First-principles data

## supported Mo_3 cluster on 1L PtSe2 (1T polytype), lowest form found, unreacted with the surface
DFT (PBEsol) results
remark: the same calculation in r2SCAN+rVV10 missed its lab check; rests on an intact structure that is metastable against reacting with the surface; a lower structure may have been missed; the program warned about an electronic state; the flat form isn't level
−E_form per atom of the adsorbed cluster, relative to isolated adatoms (positive = stable): 1.52 eV
E_detach (one atom to an isolated adatom): 2.79 eV

## SrTiO3 (amorphous), reaction Ti-O + H2O → Ti-OH + H-O of one molecule with one Ti-O bond, at one 1.96 Å bond picked for a low product, with the attacked Ti bonded to 5 O, and the leaving O to 2 Ti and 1 Sr at angles of 103° and 121° to the bond
PBE0-D3(BJ) on r²SCAN+rVV10 geometries results
remark: not checked against measurements; a learned potential made the glass; other bonds change too; the search is unsure in glasses with a metal
initial-state energy (molecule next to the bond) referenced to the free gas and the bare glass: -0.02 eV